Computed values

Si on Hf's site near the interface of monoclinic HfO2(001) on amorphous SiO2, d = 3.9 Å from interface 1 into the monoclinic HfO2 layer, site with 7 O nearest neighbours by DFT-HSE06 (remark: one site in one model; this method missed its lab check) => one third of the trace of the 17O hyperfine tensor A, atom with the most spin, charge state +1 -62.0 MHz
substitutional Zn on an Hf site near the amorphous HfO2/amorphous InGaZn4O7 interface, 1.9 Å from interface 2 in a-HfO2, coordinated by 8 O by DFT-HSE06 (remark: one site in one model; a charge may be bound only by the small cell; this method missed its lab check) => one third of the trace of the 17O hyperfine tensor A, atom with the most spin, charge state -1 -62.4 MHz
substitutional Hf on an In site near the amorphous HfO2/amorphous In2O3 interface, 3.0 Å from interface 1 in a-In2O3, coordinated by 6 O by DFT-HSE06 (remark: one site in one model; this method missed its lab check) => one third of the trace of the 17O hyperfine tensor A, atom with the most spin, charge state +2 -47.7 MHz
Zn on Si's site near the interface of amorphous SiO2 on amorphous InGaZnO4, 2.3 Å into the amorphous SiO2 from interface 1, at a site bonded to 4 O by DFT-HSE06 (remark: one site in one model; this method missed its lab check) => one third of the trace of the 17O hyperfine tensor A, atom with the most spin, charge state +2 -42.7 MHz